Computed values

Within B3LYP-D4/C-PCM with 12 explicit outer waters, [Ru(C<sub>2</sub>H<sub>5</sub>O<sub>7</sub>P<sub>2</sub>)(OH)(H<sub>2</sub>O)<sub>2</sub>] in water (octahedral, triplet, ligand bound by 1 alcohol O and 2 phosphoryl O, protonated at phosphoryl O ×2; ligand, in any protonation state: 1-hydroxyethane-1,1-diphosphonate) is found to have a mean bond length from Ru to the ligand's alcohol O of 1.946 angstrom, an average distance from ruthenium to the bound phosphoryl oxygen of 2.042 angstrom, an average Ru–OH bond length of 1.892 angstrom, a Ru–water bond distance (avg.) of 2.058 angstrom, a number of H-bonds donated by the solute to the outer waters of 6 and a number of H-bonds accepted from outer-shell waters of 6.